1. Ru2CoAl3 (space group P-3m1), (10-10) surface, 10.8 Å film: SOGGA work function 4.51 eV
2. hexagonal ZrTe2 (space group P63mc, #186), two-dimensional structure, 3 monolayers: SOGGA (remark: doubtful: the result may have an error that comes from the set-up or the analysis) work function 4.89 eV
3. CV2, (110) surface slab, ca. 7 Å thick, outermost vanadium exchanged for titanium: DFT-r2SCAN work function 2.75 eV
4. PdNiF6 (space group R-3), (10-10) surface, 7.1 Å film: r2SCAN+rVV10 work function 7.73 eV
5. Pd2Ag5 (space group C2/c), (001) surface, 3.7 Å film: DFT-r2SCAN work function 4.18 eV
6. rhombohedral ordered Hf0.5Ti0.5N(11-20) surface (space group R-3m, #166), 4.6 Å thin film: DFT-PBEsol work function 3.43 eV
7. trigonal TiVN(11-20) surface (space group P3m1, #156), 4.3 Å thin film: EV93 work function 2.94 eV
8. tetragonal Co2PtPd(100) surface (space group P4/nmm, #129), 5.3 Å thin film: GAM work function 4.79 eV
9. hexagonal Hf3Ti3Ge2Si(10-10) surface (space group P-62m, #189), 12.1 Å thin film: optB88-vdW work function 3.94 eV
10. tetragonal TiNi2Cu(110) surface (space group P4/mmm, #123), 10.7 Å thin film: r2SCAN+rVV10 work function 4.74 eV
11. CaCo4In6 (space group I-42m), (001) surface, 9.5 Å film: DFT-PBEsol work function 4.29 eV
12. hexagonal LaRhGa(10-10) surface (space group P-62m, #189), 12.3 Å thin film: DFT-PBEsol work function 2.71 eV
13. monoclinic Ti2V2C3(001) surface (space group C2/m, #12), 9.9 Å thin film: DFT-PBEsol work function 3.72 eV
14. ScPd2Cu, (100) surface slab, thickness ≈ 10 Å, indexed as {110} in the underlying tetragonal cell, Mn substituted for the outermost Cu: DFT-HSE06 work function 3.91 eV
15. tetragonal Ti4FeRh(101) surface (space group P4/mmm, #123), 5.7 Å thin film: DFT-PBEsol work function 3.28 eV
16. rhombohedral BaMgAgGa(11-20) surface (space group R3m, #160), 7.0 Å thin film: DFT (LDA) work function 3.10 eV
17. cubic CaMgYZn(110) surface (space group F-43m, #216), 10.4 Å thin film: AM05 work function 2.48 eV
18. tetragonal SrIrCoB2(100) surface (space group I-4m2, #119), 3.7 Å thin film: r2SCAN+rVV10 (remark: doubtful) work function 4.67 eV
19. monoclinic V5Se2S2(001) surface (space group C2/m, #12), 19.3 Å thin film: DFT-PBEsol work function 3.67 eV
20. LaPdGaAl (space group R3m), (11-20) surface, 4.2 Å film: MGGAC work function 3.80 eV
21. orthorhombic PtAg(010) surface (space group Pmmn, #59), 9.4 Å thin film: DFT (LDA) (remark: doubtful: the cells may differ in a second way, such as a distortion that only some of them made, so their differences needn't come from the stated change) work function 5.46 eV
22. Mg2Ir3Sb, (10-10) film, about 8 Å thick (on the ordered crystal's own axes), with Cd for the outermost Mg: BEEF-vdW work function 4.76 eV
23. MgAgBi, (110) surface slab, with a thickness of about 12 Å: DFT (LDA) work function 4.33 eV
24. LaPd6Te2 (space group I4mm), (100) surface, 6.2 Å film: DFT-r2SCAN work function 4.19 eV
25. FeRh2Co (space group I-4m2), (100) surface, 3.6 Å film: DFT-r2SCAN work function 4.56 eV
26. full-Heusler HfNi2Sn(110) surface, 8.8 Å thin film: DFT-HSE06 work function 4.20 eV
27. tetragonal Cr3Pd2(110) surface (space group I4/mmm, #139), 3.9 Å thin film: DFT (LDA) (remark: doubtful: the cells may be in different spin or electronic states, so their differences needn't come from the stated change) work function 5.22 eV
28. orthorhombic Pd4Te(010) surface (space group Fdd2, #43), 13.2 Å thin film: TM work function 4.64 eV
29. cubic MgNbRuAl(110) surface (space group F-43m, #216), 8.8 Å thin film: DFT-PBEsol work function 4.18 eV
30. ZrTaSi, (001) surface slab, film thickness ~7 Å, plane indexed on the ordered lattice, Nb replacing the outermost Zr atoms: DFT (LDA) work function 4.15 eV
31. AgInSn3 (space group C2/m), (001) surface, 11.6 Å film: DFT-PBEsol work function 4.08 eV
32. monoclinic Ta2Se3(010) surface (space group P21/m, #11), 8.4 Å thin film: DFT-PBEsol work function 4.49 eV